DFT results

Task: estimate the r2SCAN+rVV10 result for Sb₃S₄ (C2/m, monoclinic).
Answer: mass per unit volume 4.63 g/cm³, ΔE vs. competing phases 13 meV per atom and atomisation energy per atom 3.25 eV atom⁻¹

Q: What does r2SCAN meta-GGA give for TbZrVO₆ (terbium zirconium vanadium oxide) (P2/c, monoclinic)?
A: The mass per unit volume is 6.10 g/cm³ and the ΔE vs. competing phases is 36 meV per atom.

Measurements on ScF3 (Pm-3m) find a density of 2.5 g/cm³ and a cohesive energy of 5.86 eV per atom (heats of formation).
Q: What does r2SCAN meta-GGA give for ScF₃ (scandium fluoride) (P6₃22, hexagonal)?
A: The mass per unit volume is 2.98 g/cm³, the ΔE vs. competing phases is 10 meV per atom and the atomisation energy per atom is 5.91 eV atom⁻¹.

Task: estimate the r2SCAN+U result for CaYTi₂O₆ (calcium yttrium titanium oxide) (P2₁, monoclinic).
Answer: mass per unit volume 4.67 g/cm³ and ΔE vs. competing phases -4 meV per atom

Q: What does r2SCAN meta-GGA give for InAl3N4 (I-42m)?
A: The mass per unit volume is 4.53 g/cm³, the ΔE vs. competing phases is 54 meV per atom and the atomisation energy per atom is 5.24 eV atom⁻¹.

Q: What does r2SCAN+rVV10 give for GaGeO4(CO2) (Pmmn)?
A: The mass per unit volume is 3.58 g/cm³, the ΔE vs. competing phases is 268 meV per atom and the atomisation energy per atom is 4.97 eV atom⁻¹.

Task: estimate the r2SCAN+U+rVV10 result for TiW2O7 (P21).
Answer: mass per unit volume 7.77 g/cm³ and ΔE vs. competing phases 25 meV per atom

Q: What does r2SCAN+rVV10 give for YPtTiTe₅ (yttrium platinum titanium telluride) (Cmc2₁, orthorhombic)?
A: The mass per unit volume is 7.40 g/cm³, the ΔE vs. competing phases is 140 meV per atom, the atomisation energy per atom is 4.33 eV atom⁻¹ and the electronic density of states at the Fermi level N(E_F) is 0.33 per eV per atom.

Task: estimate the r2SCAN meta-GGA result for SrZnS2 (P4/mbm).
Answer: mass per unit volume 3.72 g/cm³, ΔE vs. competing phases 250 meV per atom and atomisation energy per atom 3.77 eV atom⁻¹

Task: estimate the r2SCAN meta-GGA result for intermetallic MgTi₂Au (F-43m, cubic).
Answer: mass per unit volume 7.59 g/cm³, ΔE vs. competing phases 135 meV per atom, atomisation energy per atom 3.89 eV atom⁻¹ and electronic density of states at the Fermi level N(E_F) 0.28 per eV per atom

Q: What does r2SCAN+rVV10 give for TaNF₂ (Pnma, orthorhombic)?
A: The mass per unit volume is 7.55 g/cm³, the ΔE vs. competing phases is 88 meV per atom and the atomisation energy per atom is 6.26 eV atom⁻¹.

Task: estimate the r2SCAN meta-GGA result for Mn₂N₃ (manganese nitride) (P-3m1, trigonal).
Answer: mass per unit volume 4.33 g/cm³, ΔE vs. competing phases 508 meV per atom, atomisation energy per atom 4.13 eV atom⁻¹ and electronic density of states at the Fermi level N(E_F) 0.45 per eV per atom

Q: What does rev-vdW-DF2 give for BiCd₂Cl₇ (bismuth cadmium chloride) (P2₁, monoclinic)?
A: The mass per unit volume is 3.73 g/cm³ and the ΔE vs. competing phases is 57 meV per atom.

Task: estimate the r2SCAN meta-GGA result for Mn₂Nb₂₀O₁₇ (manganese niobium oxide) (I4/mmm, tetragonal).
Answer: mass per unit volume 7.25 g/cm³, ΔE vs. competing phases 45 meV per atom, atomisation energy per atom 6.59 eV atom⁻¹ and electronic density of states at the Fermi level N(E_F) 0.44 per eV per atom

Q: What does r2SCAN+rVV10 give for Ni3SnTe4 (P-3m1)?
A: The mass per unit volume is 7.87 g/cm³, the ΔE vs. competing phases is 9 meV per atom, the atomisation energy per atom is 3.79 eV atom⁻¹ and the electronic density of states at the Fermi level N(E_F) is 0.48 per eV per atom.

Q: What does r2SCAN meta-GGA give for InGa₂AlO₆ (indium gallium aluminum oxide) (P2₁/m, monoclinic)?
A: The mass per unit volume is 5.67 g/cm³, the ΔE vs. competing phases is 28 meV per atom and the atomisation energy per atom is 5.18 eV atom⁻¹.

Task: estimate the r2SCAN+U+rVV10 result for AgMnSbO₄F₂ (P2₁/c, monoclinic).
Answer: mass per unit volume 6.29 g/cm³ and ΔE vs. competing phases 42 meV per atom

Q: What does r2SCAN+rVV10 give for FeScGeSe5 (Pmn21)?
A: The mass per unit volume is 4.84 g/cm³, the ΔE vs. competing phases is 63 meV per atom and the atomisation energy per atom is 4.12 eV atom⁻¹.

Task: estimate the r2SCAN meta-GGA result for Cu₂ScAlO₄ (copper scandium aluminum oxide) (P6₃/mmc, hexagonal).
Answer: mass per unit volume 5.22 g/cm³, ΔE vs. competing phases 330 meV per atom and atomisation energy per atom 5.46 eV atom⁻¹

Task: estimate the r2SCAN+rVV10 result for LiTlS₂ (lithium thallium sulfide) (P-3m1, trigonal).
Answer: mass per unit volume 5.79 g/cm³, ΔE vs. competing phases 84 meV per atom and atomisation energy per atom 3.18 eV atom⁻¹

Q: What does r2SCAN meta-GGA give for Ca2Y2O5 (P-1)?
A: The mass per unit volume is 4.06 g/cm³ and the atomisation energy per atom is 6.43 eV atom⁻¹.

Q: What does r2SCAN+rVV10 give for BiCuP₂Se₆ (R-3, rhombohedral)?
A: The mass per unit volume is 5.33 g/cm³, the ΔE vs. competing phases is 6 meV per atom and the atomisation energy per atom is 3.22 eV atom⁻¹.

Task: estimate the r2SCAN+rVV10 result for In2Sn2S5 (P21/m).
Answer: mass per unit volume 5.09 g/cm³, ΔE vs. competing phases 127 meV per atom, atomisation energy per atom 3.60 eV atom⁻¹ and electronic density of states at the Fermi level N(E_F) 0.27 per eV per atom

Q: What does r2SCAN+U give for GaTi₄O₈ (gallium titanium oxide) (Cm, monoclinic)?
A: The mass per unit volume is 4.19 g/cm³ and the electronic density of states at the Fermi level N(E_F) is 0.136 per eV per atom.

Q: What does r2SCAN meta-GGA give for BaMo₂O₇ (barium molybdenum oxide) (P-1, triclinic)?
A: The mass per unit volume is 4.90 g/cm³, the ΔE vs. competing phases is 6 meV per atom and the atomisation energy per atom is 5.80 eV atom⁻¹.

Task: estimate the r2SCAN meta-GGA result for NaBrF₂ (R-3m, rhombohedral).
Answer: mass per unit volume 3.23 g/cm³, ΔE vs. competing phases 39 meV per atom and atomisation energy per atom 2.82 eV atom⁻¹

Q: What does r2SCAN+rVV10 give for Th₃AuAsSe (Imm2, orthorhombic)?
A: The mass per unit volume is 10.65 g/cm³, the ΔE vs. competing phases is 14 meV per atom, the atomisation energy per atom is 6.11 eV atom⁻¹ and the electronic density of states at the Fermi level N(E_F) is 0.45 per eV per atom.

Task: estimate the r2SCAN meta-GGA result for AgHf₂O₃(BO₃) (Pc, monoclinic).
Answer: mass per unit volume 8.07 g/cm³, ΔE vs. competing phases 131 meV per atom and atomisation energy per atom 6.71 eV atom⁻¹

Q: What does r2SCAN meta-GGA give for BaIn2ZrSe6 (P-1)?
A: The mass per unit volume is 5.01 g/cm³, the ΔE vs. competing phases is 44 meV per atom and the atomisation energy per atom is 4.09 eV atom⁻¹.

Task: estimate the r2SCAN meta-GGA result for PtSc₂ZrO₆ (platinum scandium zirconium oxide) (C2/m, monoclinic).
Answer: mass per unit volume 6.47 g/cm³ and atomisation energy per atom 6.70 eV atom⁻¹

Task: estimate the r2SCAN+U+rVV10 result for CoInTeO5 (P1).
Answer: mass per unit volume 6.40 g/cm³ and ΔE vs. competing phases 86 meV per atom

Task: estimate the r2SCAN+U+rVV10 result for BiTiSiO₅ (P-1, triclinic).
Answer: mass per unit volume 5.57 g/cm³, ΔE vs. competing phases 107 meV per atom and electronic density of states at the Fermi level N(E_F) 0.00 per eV per atom